First-principles data

Calculations on the (110) surface plane of KCuH2 (C2/m, monoclinic) (8.3 Å slab) with GGA-PBEsol yield an E_surf of 0.5 J/m². With HSE12, we obtain for the (11-20) surface of Al5P2As2Sb (R3m) (6.0 Å film) an E_vac − E_CBM of 4.8 eV. With GGA-PBEsol, we obtain for the (010) surface of KAsF6 (C2/m) (3.8 Å film) an E_surf of 0.1 J/m². Calculations on the (001) surface plane of LiCaAs (P4/nmm, tetragonal) (13.7 Å slab) with HISS yield a calculated min. direct gap of 1.689 eV. Calculations on In2AlF6 (C2/m, monoclinic) with WC yield a DOS within ~0.4 eV of EF of 0.058 states/eV per atom. Calculations on O substituting for N (site 1 of 2) in Zr4N3 (P-1) (1 in 12) with vdW-DF3-opt1 yield a DOS within ~0.4 eV of EF of 0.406 states/eV per atom. With HSE06, we obtain for Zn substituting for Al in LiAlO2 (I41/amd) (1 in 10) an energy of substitution of 6.8 eV. Calculations on the (11-20) surface of AcCuF6 (R-3m) (10.7 Å film) with HSE12 yield an E_vac − E_CBM of 7.2 eV. Calculations on the point defect Se_{Sn}[0] in Sn2PtSe6 (P-31m, trigonal) (27-atom simulation cell) with HISS yield a calculated largest spacing between adjacent energy levels near the Fermi level of 1.545 eV and a calculated E_LUMO − E_HOMO of 1.545 eV. Calculations on the point defect Fe_{Cu} in ZrNiCuAl (F-43m, cubic) (on 1 of 8 sublattice sites) with HISS (remark: doubtful) yield a total spin moment per cell of 5.401 Bohr magnetons and a maximum spin magnetic moment on a single atom of 2.473 Bohr magnetons. Calculations on a neutral Zr-on-Ti antisite in Zr3Ti2N5 (I4/mmm) (50-atom cell) with GGA-PBEsol yield a DOS within ~0.4 eV of EF of 0.389 states/eV per atom. Calculations on the point defect In_{Sn} in Zr3Sn (Pm-3m, cubic) (on 1 of 8 sublattice sites) with vdW-DF3-opt2 (remark: doubtful: it includes the strain energy of another functional's geometry) yield an energy of substitution of 0.5 eV. With r²SCAN, we obtain for La4H3FCl8 (Imm2, orthorhombic) (remark: doubtful: it includes the strain energy of another functional's geometry) a mixing enthalpy with respect to P63/mmc LaHCl2 and P63/mmc LaFCl2 of 2.503 meV per atom. With r²SCAN, we obtain for the point defect Vac_{Ti}[0] (15-fold site) in Ti4Al3 (Cmmm, orthorhombic) (28-atom simulation cell) a mean outward displacement of first-shell atoms from the defect site of 0.033 Å and a displacement d_max of the most displaced host atom of 0.082 Å. With HSE06, we obtain for the (11-20) surface plane of HgZn2S2Se (R3m, rhombohedral) (3.9 Å slab) a calculated bandgap of 3.2 eV. Calculations on YSi (Cmcm) with LDA yield a DOS within ~0.4 eV of EF of 0.576 states/eV per atom.